Fe1 Ga2 Mn1 (space group I4/mmm, no. 139)
functional: r2SCAN
bulk modulus: 120 GPa